First-principles data

| formula | case | theory | remark | initial-state contribution to the O 1s binding energy shift from the average over O atoms in the defect-free film [eV] | initial-state O 1s core-level binding energy shift relative to the same atom in the defect-free structure [eV] |
|---|---|---|---|---|---|
| a-InGaZnO4 (low density, 5.53 g/cc) | O atom (bonded to 1 Ga and 2 Zn; 3.51 Å from the defect) at an O vacancy holding one H (charge -1; as H on metal; the missing O was bonded to 1 In and 2 Zn; nearest metals Zn at 1.2 Å, In at 1.9 Å, Zn at 2.1 Å, Ga at 3.1 Å and Zn at 3.7 Å) | r²SCAN | not checked against measurements; a learned potential made the glass; metals trap two of the electrons, and in HSE06 such forms are almost never as stable as charge +1; includes a lasting rearrangement of the glass; without the cell's charged background, about 0.2 eV higher per unit of positive charge; with the core hole its sign may differ | -0.31 | 0.14 |